CsCl-type CsBr by PBEsol => calculated energy gap 4.46 eV [expt.: band gap 7.3 eV]
trigonal Mg3S2Te (P3m1), aluminum incorporated on the magnesium sublattice (next to 1 S and 3 Te), substitution level 1/12 by PET-OMat-S (machine-learned potential) => substitution energy E_sub 1.34 eV
hexagonal LaCu2 (P6/mmm) by PBE+D4 (remark: doubtful: it includes the strain energy of another functional's geometry) => formation energy -0.13 eV/atom
(010)-oriented orthorhombic In2GaSb3 surface (Imm2), t_film = 13.5 Å by PET-MAD-S 1.6 (machine-learned potential) => surface formation energy 0.48 J m⁻²
clausthalite (PbSe), (110) face, t_film = 4.4 Å by PBE => calculated energy gap 1.48 eV [expt.: bulk PbSe (NaCl type, Fm-3m): band gap 0.26 eV (at L)]
ZnInGaTe4 (I-4) by SevenNet-l3i5 (machine-learned potential) => elastic stiffness c44 18.59 GPa, frequency of the highest optical mode at Γ in the computed cell 194.9 cm⁻¹, mixing enthalpy with respect to I-4 ZnIn2Te4 and I-4 ZnGa2Te4 -0.174 meV/atom, Poisson's ratio νH in the Hill approximation 0.269, polycrystalline longitudinal sound velocity 2.977 km s⁻¹, speed of sound (shear waves, polycrystal) 1.674 km s⁻¹
cubic Y6Tl2SiC (Fm-3m) by PET-MAD-S 1.6 (machine-learned potential) => cell volume per atom 26.8 Å^3/atom
Li4NCl (R-3m), (11-20) surface, 5.4 Å film by HSE06@PBE => calculated direct band gap 2.410 eV
P (Cmce) by PBE+D3(BJ) => electronic DOS in a window of about ±0.4 eV centered on the Fermi energy 0.076 states/eV per atom
Ga5As3Sb2 (Cm), (010) surface, 4.2 Å film by SCAN => EA 3.88 eV
tetragonal K5Ca2Bi3 (I4/mmm) by PET-OMAD-S (machine-learned potential) => elastic stiffness c44 10.67 GPa, Poisson's ratio νH in the Hill approximation 0.247, polycrystalline longitudinal sound velocity 2.784 km s⁻¹, speed of sound (shear waves, polycrystal) 1.613 km s⁻¹, Debye temperature ΘD from the average sound velocity 155.7 K
(100)-oriented orthorhombic ordered AlP0.8As0.2 surface (Imm2), t_film = 5.8 Å by PBEsol => calculated direct band gap 0.502 eV
rhombohedral GeBiTe2 (R-3m) by PET-OMAD-S (machine-learned potential) => min. optical phonon freq. at Γ (imag. as negative) 65.17 cm⁻¹
chalcopyrite MgSiAs2 (I-42d), (110) surface, 6.3 Å film by HSE06@PBE => EA 4.53 eV
(010)-oriented orthorhombic Ge2N2O surface (Cmc2_1), t_film = 8.7 Å by MACE-MPA-0 (machine-learned potential) => surface formation energy 1.44 J m⁻²
Pd2GeSi (Pmn21) by PET-OMAD-S (machine-learned potential) => min. optical phonon freq. at Γ (imag. as negative) 94.84 cm⁻¹